Calculated properties

Q: What does r²SCAN ΔSCF on r²SCAN+rVV10 geometries give for a C atom (bonded to H, 2 C and Ru, and to Co of the surface) of intact adsorbed RuCp2 on uncovered (0001) face of cobalt (areal coverage of 1.19 per square nanometer) (remark: its lab check passed, but had no case like this; partly dissociated, with a bond stretched by over 18%; at best metastable, as a reacted form is lower)?
A: The binding energy of the C 1s photoemission line (zero at the Fermi level, calibrated using one measured line) is 284.15 eV.

Task: estimate the RPBE//rev-vdW-DF2 result for the reaction SiH3N(CH3)2* → N(CH3)2* + SiH3* on Si-terminated tetragonal MoSi2(112) precovered with 19.4 Mo per nm² (1.24 nm² cell) (remark: the barrier may be too high, as the path starts above the reactants' lowest state; the surface itself rearranges; the layer rearranges into a higher form than its reference, and a lower one may exist).
Answer: saddle-point energy with respect to the gaseous reactant -1.13 eV

Task: estimate the r²SCAN+rVV10 result for the band of the bend of CH bonded to two C and three Mo (mixed with the bend of CH bonded to two C, Mo and Pt; the 3rd highest in wavenumber of 4 such; 2 modes per cell) at the reacting site after the step Pt(MeCp)Me3 → Pt(MeCp)Me2* + Me* on uncovered (110) face of molybdenum (lateral cell size 1.1 nm²) (remark: such values missed their lab check in r2SCAN+rVV10; other bonds also changed, which the equation doesn't show; the product may have lower forms).
Answer: mean harmonic wavenumber weighted by IR intensity 985 cm⁻¹

Q: What does r²SCAN+rVV10 give for a single Ag adatom on W(100) (remark: this method missed its lab check on metal adatoms; the program warned about an electronic state; the slab's magnetism may be an artefact)?
A: The adatom adsorption energy, E_ads = E(slab+atom) − E(slab) − E(atom) is -3.457 eV.

Q: What does r²SCAN on r²SCAN+rVV10 geometries give for an I atom (in I3Sn; bonded to Sn, and to Zn of the surface; one of 2 alike) of the adsorbed product of the step O-H* + SnI4 → O-SnI3* + HI on (0001) face of wurtzite-structure ZnO after hydroxylation, carrying 5.6 OH bridges per nm² (areal coverage of 0.92 per square nanometer) (remark: the slab has an unscreened polarization field; the product may have lower forms)?
A: The ground-state QTAIM charge of I is -0.52 e, the I Bader charge (core-hole state, incl. hole charge) is 0.08 e, the Bader electron gain ΔN of the adsorbate in response to core ionization (overestimates the transferred charge) is 0.28 and the highest minus lowest initial-state I 3d5/2 core-level shift (CLS) among like atoms is 0.12 eV.

Q: What does PBE0-D3(BJ) give for the gas-phase reaction Al(CH3)Br2 → AlBr + CH3Br (remark: the same calculation in ωB97M-V missed its lab check on main-group barriers)?
A: The entropy change on activation at 298 K and 1 bar, one step is 5 J/(mol K).

Task: estimate the LAK on r²SCAN+rVV10 geometries result for hexagonal 2H-MoSe₂ (P63/mmc) with Se sites 1% occupied by I (3.2×10²⁰ dopants/cm³) (periodically doped bulk layered solid, neutral dopants, cell held at the pristine r2SCAN+rVV10 size and shape, no spin-orbit interaction) (remark: not checked against measurements; its carriers are neither clearly free nor bound; the conduction band edge is ill-defined).
Answer: doping-induced shift of the lowest sublevel of the split conduction band edge (majority spin) -0.122 eV, percentage spectral weight in the lowest-lying majority-spin level of the split conduction band bottom 43 %, ΔE on doping (2nd-lowest sublevel of the split CB edge, majority spin) 0.013 eV and w_2 of the split conduction band minimum (majority spin) 50 %

Q: What does LAK on r²SCAN geometries give for an O atom (bonded to 1 In, 1 Ga and 1 Zn at 1.78 to 2.09 Å) in In-Ga-Zn oxide (amorphous, 2:3:1 metal atomic ratio) (quenched, defect-free, sample ID 8) (remark: such values missed their lab check; a learned potential made the glass)?
A: The oxygen-17 quadrupolar coupling C_Q is 3.84 MHz.

Q: What does r²SCAN on r²SCAN+rVV10 geometries give for a Hf atom (bonded to 4 N, and to 3 N of the surface) of intact adsorbed Hf(NEtMe)4 on clean β-Si₃N₄(0001) surface (areal coverage of 0.67 per square nanometer) (remark: the surface is metastable, as it has a lower form; partly dissociated, with a bond stretched by over 18%)?
A: The ground-state QTAIM charge of Hf is 2.45 e.

Task: estimate the one-shot HSE06 on r²SCAN+rVV10 orbitals and geometries result for an unsupported 8-cation-layer (011) slab cleaved from ferroelectric o-Hf₀.₅Zr₀.₅O₂ (Pca21) (c polar axis, Hf and Zr ordered in alternate planes, -1.5% biaxial in-plane strain, 1 pairs of OH⁻ (positive face) and H⁺ (negative face) per 36 Å² cell) (remark: not checked against measurements; the bare film is only metastable; sensitive to the arrangement of H).
Answer: ΔIP vs. bare film (bulk VBM reference, mean of both surfaces) 0.48 eV

Q: What does G0W0@ωB97X-D3(BJ)//ωB97X-D3(BJ) give for gaseous Bi(OH) (name: hydroxobismuth) (remark: not checked against measurements)?
A: The IE of occupied level 7, numbered from the top with degenerate levels merged is 15.3 eV, the IE of occupied level 8, numbered from the top with degenerate levels merged is 17.8 eV, the IE of occupied level 9, numbered from the top with degenerate levels merged is 19.2 eV and the IE of occupied level 10, numbered from the top with degenerate levels merged is 29.7 eV.

Task: estimate the DFT-r2SCAN result for K migration by the vacancy mechanism in Ir (Fm-3m) (on Ir's site, paired with a vacancy of Ir) (remark: not checked against measurements).
Answer: 3D migration barrier 2.53 eV, E_saddle,max (solute hops) − E_min (solute–vacancy pair) 0.14 eV and E_b(solute–vacancy), with E_b > 0 for attraction 0.79 eV

Task: estimate the TASK result for C_O near the a-HfO₂/a-In₃GaZn₂O₈ interface (in the amorphous In₃GaZn₂O₈, 2.5 Å away from interface 1) (remark: one site in one model; a metastable level in HSE06; the glass itself may hold the carrier; the same calculation in HSE06 missed its lab check).
Answer: thermodynamic transition level ε(-1/-2) relative to the valence band maximum of amorphous In₃GaZn₂O₈ 1.57 eV

Task: estimate the PBEsol ΔSCF on HSE06 geometries result for an O atom (bonded to 3 Hf at 2.00 to 2.29 Å; 2.4 Å from the defect's centre; 1.7 Å into the amorphous HfO2 from the interface) at interstitial H (charge -1; 0.4 Å into the amorphous SiO2 from the interface) in a stack of HfO₂ on SiO₂ (both amorphous) (remark: atoms' shifts narrowly missed their lab check; one small model of the interface; includes a wider rearrangement of the stack).
Answer: final-state contribution to the O 1s core-level shift relative to the same atom without the defect -0.51 eV

Task: estimate the r²SCAN+rVV10 on rescaled rev-vdW-DF2 geometries result for a layer of atomic O on the Si-terminated ZrSi2(021) surface (axes c < a < b, 4.9 O atoms/nm²) (remark: the same calculation in rev-vdW-DF2 missed its lab check on pure metals).
Answer: average O adsorption energy referenced to gaseous H₂O less H₂, negative if exothermic -1.32 eV

Q: What does RPBE//r²SCAN+rVV10 give for the removal of one surface atom as GeBr2(g) on Ge(111) with one H on every top Ge atom after H→Br exchange of 2.4 per nm² (lateral cell area of 1.25 nm²) (remark: not checked against measurements; an upper bound)?
A: The energy required for removal at the least strongly held site found, any ligands being taken from the surface is 2.87 eV.

Q: What does HSE06 on r²SCAN geometries give for a Zn atom (bonded to 4 O; 3.29 Å from the defect) at an O vacancy with one H 3.8 Å away (charge -1; as H on metal; the missing O was bonded to 1 In, 1 Ga and 2 Zn; the metals nearest to the vacant site are Zn at 1.6 Å, In at 1.6 Å, Zn at 2.1 Å, Zn at 2.4 Å and Ga at 2.9 Å) in amorphous In-Ga-Zn oxide (In:Ga:Zn = 1:1:4) (remark: such values missed their lab check; a learned potential made the glass; it may ionize in a larger cell; metals trap two of the electrons, and in HSE06 such forms are almost never as stable as charge +1)?
A: The C_Q(⁶⁷Zn) is 13.4 MHz.

Task: estimate the r²SCAN on r²SCAN+rVV10 geometries result for an m-ZrO₂ (1̄11) slab in vacuum (P21/c, 6 cation layers) (bare, 1 Sn_Zr per 44 Å² cell, dopants in the middle layers) (remark: not checked against measurements).
Answer: solution energy (taking up rutile SnO2 and giving off monoclinic ZrO2) 0.557 eV per Sn and size of the change in the vacuum-level discontinuity caused by doping 0.01 eV

Task: estimate the PBEsol on HSE06 geometries result for a F(C)-Ge(Si) pair in 4H-carborundum (4H polytype, charge 0, spin 1/2, on the hexagonal site of Si and the quasi-cubic site of C, about C1 symmetry, nucleus: Si with 3 C at 1.83 to 1.85 Å and 1 Si at 2.65 Å, with the most spin).
Answer: N↑ − N↓ in the atom's Voronoi cell 0.305 electrons

Q: What does HSE06 on r²SCAN geometries give for Zr_Ga-doped α-Ga₂O₃ (R-3c) at 6.25% Ga-site occupancy (2.6×10^21 cm^-3) (periodic dopants in charge state q = 0, undoped lattice parameters from r2SCAN, w/o SOC) (remark: this method missed its lab check)?
A: The computed shift in bandgap energy from the undoped to the doped crystal (host-like band edges) is 0.061 eV.

Q: What does LAK on r²SCAN geometries give for an O atom (bonded to 1 In and 2 Ga; 3.77 Å from the defect) at interstitial H (charge -1; as a hydroxyl; nearest metals Ga at 2.6 Å, Ga at 2.7 Å, Ga at 2.8 Å, Ga at 2.9 Å and Ga at 3.0 Å) in amorphous In-Ga oxide (In:Ga = 1:5) (remark: such values missed their lab check; a learned potential made the glass; metals trap two of the electrons, and in HSE06 such forms are almost never as stable as charge +1; includes a lasting rearrangement of the glass)?
A: The oxygen-17 quadrupolar coupling C_Q is -4.66 MHz.

Task: estimate the r²SCAN+rVV10//rev-vdW-DF2 result for the elementary step SiH₃N(CH₃)₂* → SiH₂N(CH₃)₂* + H* on the Si termination of NbSi₂(101̄2) at 16.3 nm⁻² F precoverage (simulation cell of 1.53 nm² in the surface plane) (remark: the same calculation in rev-vdW-DF2 missed its lab check on clean surfaces' barriers; the layer has a lower arrangement that the search missed; the surface itself rearranges; the layer rearranges into a higher form than its reference, and a lower one may exist; may include a further rebuilding of the surface).
Answer: saddle-point energy with respect to the gaseous reactant 0.25 eV

Q: What does ωB97M-V//r²SCAN+rVV10 give for H₂/GaN(101̄0), clean surface (adsorbed without dissociation, 1.01/nm²) (remark: not checked against measurements; at best metastable, as a reacted form is lower in r2SCAN+rVV10)?
A: The adsorption energy (negative if bound) is -0.19 eV.

Task: estimate the LAK on r²SCAN geometries result for an O atom (bonded to 2 Ga and 1 Zn at 1.85 to 2.00 Å) (the lower in coupling of 2 such) in a-GaZnO (Ga:Zn = 5:1) (quenched, defect-free, sample ID 7) (remark: such values missed their lab check; a learned potential made the glass).
Answer: oxygen-17 quadrupolar coupling C_Q 4.84 MHz

Task: estimate the rev-vdW-DF2 result for AlI₂* → AlI* + I* on Al/Cu-terminated θ-CuAl₂(101) (remark: this method puts whole depositions too far uphill).
Answer: ΔE_rxn (species adsorbed separately) -0.23 eV

Task: estimate the DFT-r2SCAN result for an In atom (bonded to 6 O; 3.85 Å from the defect) at an O vacancy (charge +2; the missing O was bonded to 4 In; nearest metals In at 2.0 Å, In at 2.2 Å, In at 2.3 Å, In at 2.3 Å and Ga at 3.4 Å) in In-Ga-Zn oxide (amorphous, 10:1:1 metal atomic ratio) (remark: not checked against measurements; a learned potential made the glass; without the cell's charged background, about 0.2 eV higher per unit of positive charge; with the core hole its sign may differ).
Answer: initial-state In 1s core-level shift (CLS) from the mean In binding energy in the defect-free film -0.14 eV and change in the atom's initial-state In 1s binding energy on introducing the defect -0.03 eV

Q: What does r²SCAN+rVV10 give for Sr-doped polar orthorhombic Hf₀.₅Zr₀.₅O₂ (Pca2₁) with Sr on 3.12% of cation sites and charge-compensating vacancies on 1.56% of O sites (epitaxially strained to the (001) plane of the polar phase at -2% biaxial strain, in its own lowest-energy orientation, single Zr₁₆Hf₁₅SrO₆₃ SQS) (remark: not checked against measurements)?
A: The computed electronic band gap (counting any defect levels) is 4.13 eV.

Task: estimate the r²SCAN+rVV10 result for PH₃ adsorbed on AlN(0001) with OH on 3/4 of the top Al atoms and H₂O on the remaining 1/4 (adsorbed without dissociation, 1.00/nm²) (remark: the slab has an unscreened polarization field; the surface is metastable, as it has a lower form).
Answer: shortest adsorbate-surface P(ads)···H(surf) contact (non-bonded) 2.49 angstrom and largest P-H bond length change upon adsorption -0.005 angstrom

Q: What does HSE06 ΔSCF on r²SCAN+rVV10 geometries give for a C atom (in a molecule with no bond to the surface; bonded to N and 3 C) of intact adsorbed tBuNH2 on hydroxylated α-cristobalite SiO₂(101) (single silanols, 4.9 OH/nm²) (areal coverage of 0.61 per square nanometer) (remark: not checked against measurements)?
A: The core-level C 1s binding-energy shift (relative to C bonded to N and 3 C in gaseous tBuNH2) is 0.16 eV.

Q: What does r²SCAN on r²SCAN+rVV10 geometries give for a C atom (in a molecule with no bond to the surface; bonded to O and Ru; one of 3 alike) of intact adsorbed tricarbonyl(1,3-cyclohexadiene)ruthenium on hydroxylated α-Al₂O₃ (0001) facet with bridge-bonded OH at a surface concentration of 15.3/nm² (areal coverage of 0.73 per square nanometer) (remark: less sure, as electrons probably drifted into a level that the hole pulls down)?
A: The C Bader charge (core-hole state, incl. hole charge) is 0.41 e and the Bader electron gain ΔN of the adsorbate in response to core ionization (overestimates the transferred charge) is 0.07.

Q: What does rev-vdW-DF2 give for the reaction CH3CH(CH3)OH* → CH3CH(CH2)OH* + H* on Ru(0001) precovered with 2.5 acac per nm² (1.59 nm² cell, acac: acetylacetonate) (remark: this method missed its lab check on clean surfaces' barriers)?
A: The transition-state energy relative to the adsorbed reactant is 0.94 eV.

Q: What does PBE0-D3(BJ)//ωB97X-D3(BJ) give for the gas-phase dissociative electron attachment e⁻ + Te(NEt2)(OH) → Te(OH)⁻ + NEt2 (remark: not checked against measurements)?
A: The thermochemical onset at 0 K is 0.15 eV.